Simulation summary

Crystal  System  Theory  Remark  Result
IrCl(CO)3* dissociation into IrCl(CO)2* and CO* on Al-precovered Ir(111) (11.6 Al/nm²)  slab area 1.03 × 10⁻¹⁴ cm² per cell  harmonic transition-state theory on optB88-vdW//rev-vdW-DF2  the same calculation in rev-vdW-DF2 missed its lab check on clean surfaces' barriers; the search may have missed a lower arrangement of the layer; the path may rise further; only an estimate, as no saddle converged; may be too fast, as any rise to the separated fragments isn't counted; further bonds break past the saddle  common logarithm of the reaction probability per molecule striking the surface from the gas at 300 °C -5.1
amorphous In-Zn-O with In:Zn = 1:2  O atom (neighbours Zn at 1.93 Å (which has 4 O), Zn at 1.98 Å (4 O), In at 2.02 Å (5 O), Zn at 2.18 Å (5 O)), defect-free quenched configuration #5, spectral broadening 1 eV, measured ZnO peak used as the energy calibration standard  r2SCAN with half a core hole  such values missed their lab check; a learned potential made the glass  photon energy at which the O K-edge absorption cross section first reaches 0.25 Mb 531.56 eV; intensity-weighted mean energy of the O K-edge absorption (528–548 eV) 538.87 eV; energy of the 1st of 4 peaks in the oxygen K-edge X-ray absorption spectrum 534.3 eV; photon energy of O K-edge absorption peak 2 of 4 537.8 eV; E_peak (O K-edge absorption, peak 3 of 4) 539.5 eV; 4th peak energy in O K-XANES (of 4 peaks) 545.0 eV